(100) As$_3$La$_4$ surface (space group No. 220), outermost layer half a layer of As, subsurface 2 La
functional: r2SCAN+rVV10
mean surface energy: 1.13 J/m²
mean tensile surface stress averaged over directions: 0.3 N/m